A Zn dopant on a Ge site (Zn(Ge)) in zincblende GeSi (F4̄3m) was studied in DD-RSH-CAM, where its distance from the Zn atom to its nearest neighbour, Si (charge 0) equals 2.34 Å, its displacement of the Zn atom from the lattice site (charge 0) equals 0.03 Å, its distance from the Zn atom to its nearest neighbour, Si (charge -1) equals 2.34 Å, its displacement of the Zn atom from the lattice site (charge -1) equals 0.01 Å, its distance from the Zn atom to its nearest neighbour, Si (charge -2) equals 2.34 Å and its displacement of the Zn atom from the lattice site (charge -2) equals 0.04 Å.